Computed values

La3YO (space group No. 221), at 0.5 GPa; SCAN+rVV10; volume: 27.3 Å³/atom
Al4PAs2Sb (space group No. 160); MACE-MPA-0 (machine-learned potential); volume: 24.0 Å³/atom
Ca2Cu2AsSb (space group No. 187), -2.4% biaxial strain in the (10-10) plane; MS-PBEl; volume: 21.3 Å³/atom
TiNiGe (space group No. 62); HISS; volume: 13.4 Å³/atom
LaScSi (space group No. 129); DFT (PBEsol); volume: 24.2 Å³/atom
Hf2TiGeO8 (space group C222); DFT (PBEsol); volume: 12.4 Å³/atom
PtAg5 (space group No. 123); DFT-LDA; volume: 15.8 Å³/atom
BaSr2In3Sn3H3 (space group No. 146); DFT (PBEsol); volume: 24.3 Å³/atom